low-cristobalite SiO2(101) (single-silanol coverage: 4.9 nm⁻²), band of the Si-O stretch of OH bonded to Si (mixed with the motion of the slab's own bonds; one mode per cell) at the reacting site after the step O-Hf(OMe)3* + H2S → O-Hf(OMe)2(SH)* + MeOH (earlier: Hf(OMe)4 monomer binds at O-H and loses OMe as MeOH), lateral cell size 1.6 nm² by r2SCAN+rVV10 (remark: such values missed their lab check in r2SCAN+rVV10; the product may have lower forms) => harmonic wavenumber 943 cm-1, harmonic wavenumber with D in place of H 918 cm-1
amorphous InGaZnO4 surface carrying 6.9 × 10¹⁴ OH/cm², band of the bend of OH bonded to Ga (mixed with the bend of OH bonded to two Zn; one mode per cell) at the reacting site before the step O-H* + O-SiH3* → (O)2SiH2* + H2 (earlier: SiH3(NiPr2) binds at O-H and loses NiPr2 as HNiPr2), lateral cell size 1.2 nm² by rev-vdW-DF2 (remark: such values missed their lab check in r2SCAN+rVV10; one small patch, and a learned potential made the glass) => harmonic wavenumber 825 cm-1
amorphous HfO2 surface carrying 6.7 × 10¹⁴ OH/cm², band of the bend of OH bonded to two Hf (the 4th highest in wavenumber of 4 such; one mode per cell) at the reacting site after the step O-H* + MoO2Cl2 → O-MoO2Cl* + HCl, lateral cell size 1.2 nm² by rev-vdW-DF2 (remark: such values missed their lab check in r2SCAN+rVV10; one small patch, and a learned potential made the glass; the product may have lower forms) => harmonic wavenumber 593 cm-1
clean Ir(111), band of the antisymmetric deformation of CH3 bonded to Ir (2 modes per cell) at the reacting site before the step Me* → CH2* + H* (earlier: Me is adsorbed alone), lateral cell size 1.0 nm² by rev-vdW-DF2 (remark: such values missed their lab check in r2SCAN+rVV10) => harmonic wavenumber (intensity-weighted mean) 1379 cm-1